DFT results

isotropic Eliashberg theory in PBEsol run on BaHg (space group No. 221) finished: superconducting critical temperature Tc from the isotropic Eliashberg equations = 0.3 K; vs observed: superconducting temperature = 2.32 K (CsCl type)
isotropic Eliashberg theory in PBEsol run on LaBeSi (space group P-6m2) finished: superconducting critical temperature Tc from the isotropic Eliashberg equations = 6.6 K
isotropic Eliashberg theory in PBEsol run on NbBe5 (space group P6/mmm) finished: superconducting critical temperature Tc from the isotropic Eliashberg equations = 2.3 K
isotropic Eliashberg theory in PBEsol run on PdAuPb2 (space group No. 164) finished: superconducting critical temperature Tc from the isotropic Eliashberg equations = 0.9 K
isotropic Eliashberg theory in PBEsol run on Ag3Sn (space group No. 221) finished: superconducting critical temperature Tc from the isotropic Eliashberg equations = 0.0 K; vs observed: Ag3Sn (Pmmn): superconducting temperature = 1.36 K
isotropic Eliashberg theory in PBEsol run on Th2CH3 (space group No. 164) finished: superconducting critical temperature Tc from the isotropic Eliashberg equations = 4.6 K
isotropic Eliashberg theory in r²SCAN run on SrSn3As4 (space group No. 166) finished: superconducting critical temperature Tc from the isotropic Eliashberg equations = 0.0 K
isotropic Eliashberg theory in PBEsol run on Li4GeSi (space group No. 160) finished: superconducting critical temperature Tc from the isotropic Eliashberg equations = 0.0 K
isotropic Eliashberg theory in PBEsol run on HfBeB (space group P63/mmc) finished: superconducting critical temperature Tc from the isotropic Eliashberg equations = 0.5 K
isotropic Eliashberg theory in PBEsol run on Hf2BTe MAX phase finished: superconducting critical temperature Tc from the isotropic Eliashberg equations = 0.8 K
isotropic Eliashberg theory in PBEsol run on Sc2TlC (space group No. 194) finished: superconducting critical temperature Tc from the isotropic Eliashberg equations = 0.0 K
isotropic Eliashberg theory in PBEsol run on CaCuSi (space group No. 187) finished: superconducting critical temperature Tc from the isotropic Eliashberg equations = 2.2 K